Simulation summary

MACE-MPA-0 (machine-learned potential) gives the point defect Ag(S)⁰ (next to 2 Ag and 1 Sb) in AgSbS₂ (No. 2) (vs. pure elements, 32 atoms/cell) an energy of formation of 1.80 eV.
PBEsol predicts that the point defect V(Al)⁰ (site 1 of 2) in ordered Ga₀.₂₅Al₀.₇₅Sb (No. 25) (supercell of 32 atoms) (remark: doubtful: the moment doesn't fit the electron count, so bands are partly filled on this k-mesh) has a total magnetization of the cell of 0.786 μ_B and a largest single-site spin moment (m_max) of 0.048 μ_B.
MS-PBEl gives the point defect Ta(Zr) (next to 8 In and 4 Zr) in In₃AuZr₄ (No. 123) (1/16 substitution) a density of states within about 0.4 eV of the Fermi energy of 0.645 states/eV per atom.
HSEsol gives AlZr₂C (11-20) (No. 166) (d_slab = 8.2 Å) an E_vac − E_F of 3.00 eV.
PBEsol predicts that Fe₂CrMgB₄ (No. 47) has a total magnetization of the cell of 8.087 μ_B and a largest single-site spin moment (m_max) of 1.033 μ_B.
r2SCAN gives Zn substituting for Al in LaRhAl4Si2 (P4/mmm) (1 in 16) a density of states within about 0.4 eV of the Fermi energy of 0.293 states/eV per atom.
LDA gives the point defect Sn(Ga) in ordered In₀.₂₅Ga₀.₅Al₀.₂₅Sb (No. 111) (1/8 substitution) a calculated occupied-unoccupied gap of 0.000 eV.
LDA gives an atomically thin sheet of FeSr₂O₃Br (No. 129) (layer count 2) a density of states within about 0.2 eV of the Fermi energy of 0.367 states/eV per atom, a spin polarisation in the vicinity of the Fermi level of -75.08 % and a largest single-site spin moment (m_max) of 3.463 μ_B.